[LAK + Landauer transport] Σ25 (534)[11-2] symmetric tilt grain boundary in bcc Nb (remark: the same calculation in r2SCAN missed its lab check; may depend on the cell's size; the boundary changed form in its last relaxation): RA product = 0.620 fΩ m², mean electron reflectivity = 53.4 %, conductance per area from the Landauer formula = 0.8616 ×10¹⁵ S/m²
[transition-state theory on r2SCAN+rVV10] amorphous silicon oxycarbide with 9% C and no H (modelled as Si42C10O64), one H2O molecule, at one cell's bottleneck, in a ring of 7 Si and 7 O atoms, centred 2.28 Å from the nearest atom of the undisturbed glass, closest contact H to O 1.88 Å (remark: not checked against measurements; the glass is a bond-switching model; for the intact gas, which may also react with the glass; uncertain by an order of magnitude or more; a real film may be far more permeable): log10 permeability coefficient (mol m⁻¹ s⁻¹ Pa⁻¹) for that cell at 200 °C, dilute gas = -17.4, log10 permeability coefficient (mol m⁻¹ s⁻¹ Pa⁻¹) for that cell at 400 °C, dilute gas = -16.8, log10 permeability coefficient (mol m⁻¹ s⁻¹ Pa⁻¹) for that cell at 900 °C, dilute gas = -16.0
[r2SCAN-D4/SMD//B3LYP-D4] the aqueous oxidation of the Ge-H bond of Ge(GeH3)2(OH)-H (a cluster model of germanium) by peracetic acid, 3 further explicit waters, etchant at 1 mol/L, one-step oxidation (remark: this method missed its lab check): complexation free energy at 25 °C (reactant complex minus separated reactants) = 15.0 kJ mol⁻¹, Gibbs free energy of the transition state (Ge–O and H–O formation, Ge–H and O–O cleavage) relative to the separated reactants at 25 °C = 52.8 kJ mol⁻¹, free energy of the product complex with respect to the isolated reactants at 25 °C = -363.8 kJ mol⁻¹
[r2SCAN meta-GGA] amorphous InGaZnO4 (quenching rate = 3 K/ps) with one O atom replaced by F, charge state +1, F⁻ ion bound to Ga (1.98 Å) and Ga (2.15 Å) (remark: a learned potential made the glass): maximum harmonic wavenumber ν̃_max of the defect atoms, host held fixed = 351 cm^-1, QTAIM charge of that F atom = -0.80 e